DFT results

## SrCaCr2O8 (I-4m2)
r2SCAN results
elastic stiffness constant C11: 135 GPa
elastic stiffness constant C12: 19.0 GPa
elastic stiffness constant C13: 42.5 GPa
elastic stiffness constant C33: 185 GPa
elastic stiffness constant C44: 29.7 GPa
elastic stiffness constant C66: 3.8 GPa

## C₁₈H₁₆N₄Pt (C2/c, no. 15)
r2SCAN+rVV10 results
formation energy per atom: 0.01 eV/atom

## Cs₂RbGaO₃ (C2/m, no. 12)
r2SCAN results
energy offset between the first and second valence bands: 0.02 eV

## CsCuTe₃ (C2/c, no. 15)
r2SCAN+rVV10 results
formation energy per atom: -0.45 eV/atom